DFT results

Task: estimate the PBE+D3(BJ) result for BiVTe4 (P-6m2).
Answer: density of states within about 0.2 eV of the Fermi energy 0.578 states/eV per atom, degree of spin polarisation around EF -26.11 % and maximum site-projected spin moment 0.816 Bohr magnetons